compound  symmetry  method  result
CaZrO₃  P4/mbm  r2SCAN meta-GGA  n-type DOS effective mass 1.1 m_e; effective density of states in the conduction band at room temperature 3e+19 cm^-3; energy of the next conduction band above the lowest one 0.00 eV; effective mass of holes 1.3 m_e; hole DOS mass m_dh 3.5 m_e; valence band effective density of states N_v at room temperature 1.6e+20 cm^-3
Cu₂PdSn  P4/mmm  r2SCAN meta-GGA  NN Cu–Pd separation 2.75 angstrom; NN Cu–Sn separation 2.75 angstrom
Y₈As₄P₃S  R3̄m  r2SCAN meta-GGA  bulk modulus B 87 GPa
Ti₃Si  Pm3̄m  r2SCAN meta-GGA  density of electronic states at ε_F 0.84 per eV per atom
Mo₈Cr  I4/mmm  r2SCAN meta-GGA  stiffness coefficient c11 468 GPa; stiffness coefficient c12 133 GPa; stiffness coefficient c13 134 GPa; stiffness coefficient c33 467 GPa; stiffness coefficient c44 102 GPa; stiffness coefficient c66 99.2 GPa
AuIn₂Se  Cmc2₁  r2SCAN+rVV10  ΔE_f -0.4 eV per atom
MgCPH₆Cl₃  P1  r2SCAN+rVV10  avg. Bader charge (Mg) 1.74 e; avg. Bader charge (C) -0.79 e; avg. Bader charge (P) 2.69 e; avg. Bader charge (H) -0.18 e; avg. Bader charge (Cl) -0.85 e
NiPd₅  R32  r2SCAN meta-GGA  cell volume per atom 14 A^3/atom
BaGa₂Se₂S₂  Cccm  r2SCAN+rVV10  K/G 1.84; longitudinal sound velocity v_L 3.67 km s⁻¹; transverse elastic wave velocity v_t 2.06 km s⁻¹; average sound speed v_avg 2.29 km s⁻¹; Debye temperature θ_D 227 K; minimal lattice thermal conductivity (k_min) 0.48 W m-1 K-1
BaCa₂AgF₈  P1̄  r2SCAN shifted to the HSE06 gap  index of refraction at 49° to the b-axis for a wavelength of 589 nm 1.50; n(589 nm) at 44° from c 1.58; index of refraction at 41° to the b-axis for a wavelength of 589 nm 1.65
C10H11N3O2  P-1  r2SCAN+rVV10  cell volume per atom 9 A^3/atom
C₁₀H₁₄Cl₄N₄Zn  C2/c  r2SCAN+rVV10  VB1–VB2 splitting 0.00 eV
Au₈Sn₂Ge  C2/m  r2SCAN meta-GGA  imaginary part of the dielectric constant due to interband transitions at 0.5 eV 136; imaginary part of the dielectric constant due to interband transitions at 0.75 eV 75; imaginary part of the dielectric constant due to interband transitions at 1 eV 50; imaginary part of the dielectric constant due to interband transitions at 1.25 eV 39; imaginary part of the dielectric constant due to interband transitions at 1.5 eV 29; imaginary part of the dielectric constant due to interband transitions at 2 eV 16
ScHfFeNi  P4mm  r2SCAN meta-GGA  average Bader volume of Sc 10.9 Å^3; average Bader volume of Hf 14.0 Å^3; average Bader volume of Fe 18.6 Å^3; average Bader volume of Ni 19.1 Å^3
Ti₈Al₂C₃N₃  P3̄m1  r2SCAN meta-GGA  imaginary part of the dielectric constant due to interband transitions at 0.5 eV 61; imaginary part of the dielectric constant due to interband transitions at 0.75 eV 43; imaginary part of the dielectric constant due to interband transitions at 1 eV 35; imaginary part of the dielectric constant due to interband transitions at 1.25 eV 24; imaginary part of the dielectric constant due to interband transitions at 1.5 eV 27; imaginary part of the dielectric constant due to interband transitions at 2 eV 24
olivine-type Mg₂SiSe₄  -  r2SCAN+SOC  spin splitting ΔE_VB 0.00 meV; valence-band spin-splitting coefficient α 0.00 eV Å; energy separation of the spin-split conduction bands 0.00 meV; spin-splitting coefficient α_CB 0.00 eV Å
TaP2O7  P21  r2SCAN shifted to the HSE06 gap  index of refraction at 589 nm along a principal axis tilted 40° from a 1.67; n (E ∥ b, λ = 589 nm) 2.03; n(589 nm) at 23° from c 2.21
C6H8BrNO  P21/c  r2SCAN+rVV10  stiffness coefficient c11 18.8 GPa; stiffness coefficient c12 15.3 GPa; stiffness coefficient c13 14.5 GPa; stiffness coefficient c22 21.6 GPa; stiffness coefficient c23 16.7 GPa; stiffness coefficient c33 18.8 GPa
Ca₂MgAg  P4/mmm  r2SCAN meta-GGA  width of the energy range where the principal components of Re ε differ in sign 0.00 eV; average interband ε₂ between 800 and 2500 nm 10
Sr₅Mn₃O₁₂F  P6₃/m  r2SCAN+U shifted to the HSE06 gap  refractive index at 589 nm (E ⊥ c) 1.96; RI at 589 nm (along c) 1.95
K₄Y₃PuSe₈  R3̄m  r2SCAN+rVV10  site-resolved magnetic moment (Pu) 4.81 Bohr magnetons
VSe₂  R3̄m  r2SCAN+SOC  MAE density -0.97 MJ/m³; E_MAE -0.38 meV per magnetic atom; magnetic polarization J (spin only) 0.20 T
La6AsP2S3  C2/m  r2SCAN+rVV10  avg. Bader charge (La) 1.65 e; avg. Bader charge (As) -1.75 e; avg. Bader charge (P) -1.83 e; avg. Bader charge (S) -1.49 e
La₄AuSn₈  Pmm2  r2SCAN meta-GGA  cell volume per atom 29 A^3/atom
K₃CdF₇  Cm  r2SCAN meta-GGA  cell volume per atom 18 A^3/atom
Ca₂Pd₂In₃  C2/m  r2SCAN meta-GGA  NN Pd–In separation 2.74 angstrom; NN Ca–Pd separation 2.94 angstrom
C20H8S2  P21/c  r2SCAN+SOC  r2SCAN+SOC band gap 2.01 eV
Th₂Mn₂Ge₂C  C2/m  r2SCAN meta-GGA  density of electronic states at ε_F 0.37 per eV per atom
RhPd₉Cu₂  P4/mmm  r2SCAN meta-GGA  bulk modulus B 182 GPa
Y₂RuInC  P4/mmm  r2SCAN meta-GGA  bare conduction-electron plasma energy E_p 4.24 eV; smallest eigenvalue of the unscreened plasma frequency tensor 3.92 eV; lowest plasmon energy 14.68 eV; solar absorptance of an opaque sample 46 %; visible light transmission (VLT) through a 10 nm film 24 %; width of the energy range where the principal components of Re ε differ in sign 0.00 eV
CsPbI₂Cl  P4/mmm  r2SCAN+rVV10  ΔE_f -1.4 eV per atom
Cs₄RbH₅  R3̄m  r2SCAN+rVV10  K/G 1.52; longitudinal sound velocity v_L 2.44 km s⁻¹; transverse elastic wave velocity v_t 1.45 km s⁻¹; average sound speed v_avg 1.60 km s⁻¹; Debye temperature θ_D 153 K; minimal lattice thermal conductivity (k_min) 0.31 W m-1 K-1